crystal	space group	functional	remark	ΔHf [eV per atom]
orthorhombic AuMoTa	Cmmm, orthorhombic	r2SCAN	-	0.0
tetragonal CaIn2Te4	I-4, tetragonal	PBEsol	-	-0.6
monoclinic HI2K	C2/c, monoclinic	LDA	doubtful: it includes the strain energy of another functional's geometry	-1.0
Ba3Sc3Ge2SbO14	P321	r2SCAN	-	-2.9
triclinic Cs2Na2S3SeZr	P1, triclinic	SCAN	doubtful: it includes the strain energy of another functional's geometry	-1.5
orthorhombic La2PtSi3	Imm2, orthorhombic	TM	doubtful: it includes the strain energy of another functional's geometry	-1.0
NaLi3Be2Te2S2	Cm	PET-MAD-S 1.6 (machine-learned potential)	-	-1.1
orthorhombic BIn3P4	Amm2, orthorhombic	LDA	doubtful: it includes the strain energy of another functional's geometry	0.0